DFT results

Crystal	Case	Theory	Remark	Mean length of the stretching bonds [Å]
amorphous SiO2 slab bearing 4.1 OH per square nanometer of surface	band of the symmetric C-H stretch of CH2 bonded to C and Si (mixed with the symmetric C-H stretch of CH2 bonded to two C; one mode per cell) at the reacting site after the step O-H* + Si(nPr)Cl3 → O-Si(nPr)Cl2* + HCl, cell covering 1.5 square nanometres	rev-vdW-DF2	one small patch, and a learned potential made the glass; the product may have lower forms	1.107
Si(001)-(2×1):Cl surface	band of the Si-Cl stretch of Cl bonded to Si (mixed with the Si-Si stretch of Si bonded to three Cl and Si; one mode per cell) at the reacting site after the step SiCl2(g) + Cl* → SiCl3* (at a surface Si atom), cell covering 2.4 square nanometres	rev-vdW-DF2	the product may have lower forms	2.063